crystal & space group & functional & enthalpy of formation [eV/atom] \\
\hline
La4YS5 & I4/m & DFT (r2SCAN) & -2.4 \\